DFT results

Crystal, Space group, Theory, Remark, Formation energy [eV/atom]
In4AlPAs4, "Imm2, no. 44", HSE06, -, -0.40
Cd4MgSe4Te, "Imm2, no. 44", LDA, doubtful: it includes the strain energy of another functional's geometry, -0.60